DFT results

Calculations on Sc substituting for Y in La3YAs4 [I4/mmm] (1 in 4) with MACE-MPA-0 (machine-learned potential) yield a substitution energy E_sub of 0.9 eV.

With HSE, we obtain for KLaTi2O6 [Cm, no. 8] a calculated largest spacing between adjacent energy levels near the Fermi level of 3.550 eV and a calculated HOMO-LUMO energy gap ΔE_HL of 3.550 eV.

Calculations on GeSb2Se4 [R3m, no. 160] with DFT-LDA (remark: doubtful: it includes the strain energy of another functional's geometry) yield an E_form of -0.2 eV/atom.

With GGA-PBEsol, we obtain for Hg_In in a sheet of InTe (indium monotelluride) (1 out of 18) a substitution energy E_sub of 1.0 eV.

With GGA-PBE, we obtain for B1 sodium bromide an a-axis length of 6.031 Å. Measurements on it find a = 5.974 Å (rock salt, 298 K).

Calculations on the AuCdSn2(10-10) surface [P-3m1, no. 164] (t_film = 11.7 Å) with GGA-PBEsol yield an E_vac − E_F of 4.2 eV.

Calculations on the (111) face of CaCl2 (calcium chloride) [Fm-3m, no. 225] (t_film = 15.3 Å) with HSE06@PBE yield a calculated E_g of 6.5 eV. Measurements on bulk CaCl2 (Pnnm) find a band gap of 10.5 eV (single crystal, XPS and quantum yield).

With HSE06@PBE, we obtain for the GeSnO4(010) surface [Cmmm, no. 65] (t_film = 13.1 Å) a calculated lowest direct bandgap of 2.586 eV.

Calculations on Ti3Mo5N8 [Pmm2, no. 25] with r²SCAN yield an a-axis length of 2.863 Å, a cell parameter along the b axis of 11.17 Å and a lattice parameter c of 4.944 Å.

With GGA-PBEsol, we obtain for Zn substituting for Al (next to 8 Al and 4 Ta) in TaNbAl6 [P4/mmm] (8.33% Zn) a density of states N(E) averaged over approximately E_F ± 0.4 eV of 0.226 states/eV per atom.

With MACE-MPA-0 (machine-learned potential), we obtain for a neutral N vacancy (next to 2 Ge and 1 Si) in Ge3Si3N8 [P-6] (28-atom cell, from the pure elements) a defect formation energy of 2.8 eV.

Calculations on ZrTiSn2Se8 [P2/m, no. 10] with GGA-PBE yield a density of states N(E) averaged over approximately E_F ± 0.4 eV of 0.315 states/eV per atom.

Calculations on the AgCuO(100) surface [P4322, no. 95] (t_film = 13.2 Å) with LAK yield a VBM depth below vacuum of 5.5 eV.

With PET-OMat-S (machine-learned potential), we obtain for BaPd2PSb [P4mm, no. 99] (remark: doubtful: it relaxed to a cell whose proportions differ from the given one's by over 8%) a volume of 24 Å^3/atom.

Calculations on Sb substituting for Ge in a sheet of GeTe (12.5% Sb) with GGA-PBE yield an E_vac − E_F of 3.6 eV.

Calculations on a freestanding sheet of Ti2CO2 [I-4m2, no. 119] (layer count 2) with optB88-vdW yield an electron effective mass of 0.48 m0.

Calculations on PtCu [P4mm] with DFT-LDA yield an a-axis length of 2.716 Å, a lattice parameter c of 10.45 Å, a mass density of 16.72 g/cm3, a nearest-neighbor distance averaged over all atoms of 2.538 Å and a minimum distance between any two atoms of 2.435 Å. In experiments on PtCu (rhombohedral mineral, R-3m), the density is 15.63 g/cm³ (calculated from X-ray cell).

With PBE+D3(BJ), we obtain for a freestanding sheet of WMoO4 [Cm, no. 8] (1 monolayer) a cleaving energy of 0.4 J m⁻².

Calculations on a freestanding sheet of Bi2InSbTe6 [Pm, no. 6] (1 monolayer) with PBE+D3(BJ) yield a nearest-neighbor distance averaged over all atoms of 3.015 Å, a vertical distance between the top and bottom atoms of 7.460 Å, an a-axis length of 4.297 Å and a cell parameter along the b axis of 7.387 Å.

Calculations on the CdHgBeTe3(11-20) surface [P3m1, no. 156] (t_film = 8.9 Å) with DFT-LDA yield a VBM depth below vacuum of 5.5 eV.

With rev-vdW-DF2, we obtain for InGa2Al3P6 [Cm] a calculated E_g of 1.6 eV.

With GGA-PBEsol, we obtain for TiPdSi2 [P21/m, no. 11] a calculated E_g of 0.0 eV.

Calculations on Ba_Rb in vacancy-ordered double perovskite rubidium hexachloroplatinate (1 out of 8) with GGA-PBE (remark: doubtful: it includes the strain energy of another functional's geometry) yield a substitution energy E_sub of -2.2 eV.

Calculations on Te_i^{0} in Bi3SbTe6 [Cm, no. 8] (30-atom cell, μ_i = μ_i(pure element)) with LAK (remark: doubtful: it includes the strain energy of another functional's geometry) yield a defect formation energy of 2.6 eV.

Calculations on the Cd3F2Br4(100) surface [I4/mmm, no. 139] (t_film = 4.0 Å) with GGA-PBEsol yield a surface energy of 0.2 J m⁻².

With rev-vdW-DF2, we obtain for a freestanding sheet of PbC2O4 (lead oxalate) [P-1, no. 2] (1 monolayer) a cleaving energy of 0.5 J m⁻².

With GFN1-xTB (tight binding), we obtain for AlGa3P4 [P-43m] a volume of 22 Å^3/atom.

With GGA-PBE, we obtain for Ba3Sr3Pb2SO [I-42m, no. 121] an E_form of -1.2 eV/atom.

With r²SCAN, we obtain for P_Sn in SnGe3 [P3m1, no. 156] (25% P substitution) an a-axis length of 4.112 Å, a lattice parameter c of 6.799 Å, a mean distance between the dopant and its 4 nearest neighbours of 2.449 Å and a change in average atomic volume of -3.471 %.

With MACE-MPA-0 (machine-learned potential), we obtain for the wolframite nickel tungstate(001) surface (t_film = 7.4 Å) a surface energy of 1.3 J m⁻².

Calculations on YAgIn [I4mm, no. 107] with GGA-PBE yield a density of states N(E) averaged over approximately E_F ± 0.2 eV of 0.789 states/eV per atom, an average Fermi velocity of 4.119 10⁵ m/s, a Voigt–Reuss–Hill shear modulus of 26.33 GPa, a Young's modulus (Voigt–Reuss–Hill average) of 69.14 GPa, a C11 of 79.47 GPa and a C12 of 46.21 GPa.

Calculations on TiMo [Cmmm, no. 65] with GGA-PBE yield a density of states N(E) averaged over approximately E_F ± 0.2 eV of 1.218 states/eV per atom and an average Fermi velocity of 4.374 10⁵ m/s.